DFT results

Calculations on SmCuPCl (space group R-3m) with r2SCAN+rVV10 shifted to the HSE06 gap yield an ordinary index n_o at 589 nm (E ⊥ c) of 3.52 and a refractive index at 589 nm for light polarized along c of 3.58.